{"compound": "iridium(111)/cubic perovskite-structured potassium magnesium fluoride (110)", "method": "r2SCAN+rVV10 with HSE06 band edges", "electron injection barrier [eV]": 4.10}
{"compound": "CaMg2/gallium nitride (0001) contact", "method": "r2SCAN with HSE06 band edges", "remark": "this method failed its lab check", "electron injection barrier [eV]": 0.74, "hole injection barrier [eV]": 2.42}
{"compound": "amorphous Si0.8Nd0.2O1.9/gallium nitride", "method": "r2SCAN with hybrid band edges", "remark": "a learned potential made the glass; this method failed a lab check: barrier for electrons; 4f levels left out", "conduction band offset of Si0.8Nd0.2O1.9 with respect to GaN [eV]": 3.466}
{"compound": "ScRu on Ga2AsSb(001)", "method": "r2SCAN with HSE06 band edges", "remark": "this method failed its lab check", "electron injection barrier [eV]": -0.09, "hole injection barrier [eV]": 0.50}
{"compound": "zirconium nitride/InGaP2(110) contact", "method": "r2SCAN with HSE06 band edges", "remark": "this method failed a lab check: a barrier's change between two contacts on one III–V crystal; this method failed a lab check: a barrier's change between two nitrides or other such compounds on Si or Ge", "electron injection barrier [eV]": 0.55, "hole injection barrier [eV]": 1.18}
{"compound": "cubic titanium nitride (100) contact to cubic potassium hexachloropalladate(IV) (100)", "method": "r2SCAN+rVV10 with HSE06 band edges", "remark": "this method failed a lab check: a barrier's change between two metals on one substrate", "electron injection barrier [eV]": 0.43, "hole injection barrier [eV]": 1.71}
{"compound": "amorphous Zr0.6Lu0.4O1.54N0.17 on 4H-SiC", "method": "r2SCAN with hybrid band edges", "remark": "a learned potential made the glass; this method failed a lab check: barrier for electrons", "conduction band offset of Zr0.6Lu0.4O1.54N0.17 with respect to 4H-SiC [eV]": 0.219}
{"compound": "ruthenium(0001)/SrO-terminated cubic perovskite-structured strontium titanate (001)", "method": "r2SCAN+rVV10 with HSE06 band edges", "remark": "the interface didn't stay intact", "electron injection barrier [eV]": 1.31}
{"compound": "orthorhombic CaAg(001) contact to tetragonal BaHfN2(001)", "method": "r2SCAN+rVV10 with HSE06 band edges", "remark": "this method failed a lab check: a barrier's change between two metals on one substrate", "electron injection barrier [eV]": 0.66, "hole injection barrier [eV]": 1.48}
{"compound": "vanadium nitride/gallium nitride (10-10) contact", "method": "r2SCAN with HSE06 band edges", "remark": "this method failed its lab check", "electron injection barrier [eV]": 0.97, "hole injection barrier [eV]": 2.18}
{"compound": "1L-SnO in contact with iridium ditelluride", "method": "r2SCAN+rVV10 with HSE06 band edges", "remark": "this method failed a lab check: a barrier's change between two contacts, against spectra", "electron injection barrier [eV]": 2.253, "hole injection barrier [eV]": 1.735}
{"compound": "lithium/α-Ga2O3(0001) contact", "method": "r2SCAN with HSE06 band edges", "remark": "this method failed its lab check", "electron injection barrier [eV]": -0.19, "hole injection barrier [eV]": 4.81}
{"compound": "dizirconium silicide/silicon(111) contact, with Zn segregated at the interface", "method": "r2SCAN with HSE06 band edges", "remark": "this method failed its lab check", "electron injection barrier [eV]": 0.42, "hole injection barrier [eV]": 0.70}
{"compound": "cobalt monosilicide/aluminum nitride (0001) contact", "method": "r2SCAN with HSE06 band edges", "remark": "this method failed its lab check", "electron injection barrier [eV]": 2.51, "hole injection barrier [eV]": 3.10}
{"compound": "ScRh/gallium arsenide (110) contact", "method": "r2SCAN with HSE06 band edges", "remark": "this method failed its lab check", "electron injection barrier [eV]": 0.36, "hole injection barrier [eV]": 0.87}
{"compound": "Ni3Sb/6H-SiC(0001) contact", "method": "r2SCAN with HSE06 band edges", "remark": "this method failed its lab check", "electron injection barrier [eV]": 1.08, "hole injection barrier [eV]": 1.83}
{"compound": "amorphous B0.9Be0.1O1.45/gallium nitride", "method": "r2SCAN with hybrid band edges", "remark": "a learned potential made the glass; this method failed a lab check: barrier for electrons", "conduction band offset of B0.9Be0.1O1.45 with respect to GaN [eV]": 4.656}
{"compound": "Nb4N5/c-BN(001) contact", "method": "r2SCAN with HSE06 band edges", "remark": "this method failed its lab check", "electron injection barrier [eV]": 2.85, "hole injection barrier [eV]": 2.93}
{"compound": "1L-antimonene in contact with titanium carbide (100)", "method": "r2SCAN+rVV10 with HSE06 band edges", "remark": "this method failed a lab check: a barrier's change between two contacts, against spectra", "electron injection barrier [eV]": 0.84, "hole injection barrier [eV]": 0.629}
{"compound": "Zr5Ge3/silicon(111) contact", "method": "r2SCAN with HSE06 band edges", "electron injection barrier [eV]": 0.55, "hole injection barrier [eV]": 0.57}
{"compound": "orthorhombic Pd3S(001) contact to monoclinic lanthanum niobate (110)", "method": "r2SCAN+rVV10 with HSE06 band edges", "remark": "this method failed a lab check: a barrier's change between two metals on one substrate", "electron injection barrier [eV]": 2.20, "hole injection barrier [eV]": 3.06}
{"compound": "P4132 Ta3Al2C(100) on I4/mmm SrO2(001)", "method": "r2SCAN+rVV10 with HSE06 band edges", "remark": "this method failed a lab check: a barrier's change between two metals on one substrate", "electron injection barrier [eV]": 1.15, "hole injection barrier [eV]": 3.56}
{"compound": "titanium disilicide (010) (Fddd) contact to tetragonal thorium oxytelluride (001)", "method": "r2SCAN+rVV10 with HSE06 band edges", "remark": "this method failed a lab check: a barrier's change between two metals on one substrate", "electron injection barrier [eV]": -0.21, "hole injection barrier [eV]": 0.76}
{"compound": "ScNi/aluminum nitride (000-1) contact", "method": "r2SCAN with HSE06 band edges", "remark": "this method failed its lab check", "electron injection barrier [eV]": 1.51, "hole injection barrier [eV]": 4.09}
{"compound": "monolayer antimonene on Mo(110)", "method": "r2SCAN+rVV10 with HSE06 band edges", "remark": "this method failed a lab check: a barrier's change between two contacts, against spectra", "electron injection barrier [eV]": 0.834, "hole injection barrier [eV]": 0.635}
{"compound": "V3Pd/SiGe(110) contact", "method": "r2SCAN with HSE06 band edges", "remark": "this method failed its lab check", "electron injection barrier [eV]": 0.66, "hole injection barrier [eV]": 0.37}
{"compound": "copper/3C-SiC(110) contact", "expt.": "Cu on SiC: Schottky barrier for electrons 1.3 eV (300 K, n-type; average where reported values spread); Cu on SiC (6H): Schottky barrier for holes 1.53 eV (single crystal, (0001) face, p-type, interface formed at 400 C, capacitance-voltage)", "method": "r2SCAN with HSE06 band edges", "remark": "this method failed its lab check", "electron injection barrier [eV]": 0.68, "hole injection barrier [eV]": 1.54}
{"compound": "Ti2In5/silicon(111) contact", "method": "r2SCAN with HSE06 band edges", "remark": "this method failed its lab check", "electron injection barrier [eV]": 0.38, "hole injection barrier [eV]": 0.74}
{"compound": "monolayer ZrS3 on Ti(11-20)", "method": "r2SCAN+rVV10 with HSE06 band edges", "remark": "the sheet didn't stay whole; this method failed a lab check: a barrier's change between two contacts, against spectra", "electron injection barrier [eV]": -0.105, "hole injection barrier [eV]": 2.129}
{"compound": "CsCl-type PrCd(100) contact to chalcopyrite-type CuPN2(101)", "method": "r2SCAN+rVV10 with HSE06 band edges", "remark": "this method failed a lab check: a barrier's change between two metals on one substrate; 4f levels left out", "electron injection barrier [eV]": 1.54, "hole injection barrier [eV]": 1.75}
{"compound": "bcc chromium(110) contact to monoclinic arsenic telluride (001)", "method": "r2SCAN+rVV10 with HSE06 band edges", "remark": "this method failed a lab check: a barrier's change between two metals on one substrate", "electron injection barrier [eV]": -0.11, "hole injection barrier [eV]": 0.77}
{"compound": "amorphous Y0.8Si0.2O1.37N0.15/gallium nitride", "method": "r2SCAN with hybrid band edges", "remark": "a learned potential made the glass; this method failed a lab check: barrier for electrons", "conduction band offset of Y0.8Si0.2O1.37N0.15 with respect to GaN [eV]": 1.944}